| Formula | Symmetry | Method | Magnetic moment per atom [μB per atom] |
|---|---|---|---|
| KSnCl3 | P21/m | r2SCAN+rVV10 | 0.0 |